First-principles data

Si, N in an interstitial position (N_i), q = +1 | r2SCAN (remark: rough, as an atom is too loosely held to be harmonic) | on-site force constant of N (softest direction) 3.5 eV/Å² | on-site force constant of N (intermediate direction) 26.8 eV/Å² | on-site force constant of N (stiffest direction) 30.0 eV/Å²